Task: estimate the r²SCAN result for a neutral Ca vacancy in BaCaCu2Si2 (space group P-3m1) (24-atom cell) (remark: doubtful: the average over energy may be far from the value at the Fermi level itself, and can even change the other way).
Answer: density of states N(E) averaged over approximately EF ± 0.4 eV 0.620 states/eV per atom

Task: estimate the r²SCAN result for Cl substituting for N in Sc4NS (space group C2/m) (1 in 6).
Answer: a-axis length 11.02 angstrom, length of lattice vector b 3.420 angstrom, lattice parameter c 6.056 angstrom, average distance from the dopant site to its 6 nearest neighbors 2.529 angstrom and ΔV_atom/V_atom 1.782 %